{"compound": "LiBiF₆", "space_group": "#148", "method": "PBEsol", "remark": "without LO-TO splitting", "highest zone-center phonon frequency [cm⁻¹]": 540}